Calculated properties

Calculations on an ordered monolayer of the alcohol C4H10O (R-OH → RO* + ½ H2, R = butyl) on clean Co(0001) (areal density 4.76 nm⁻², 1-molecule supercell) with rev-vdW-DF2 (remark: not checked against measurements; uncertain by about 0.2 μB) yield a spin moment change Δms of the FM slab on coating of 0.0 μB per molecule.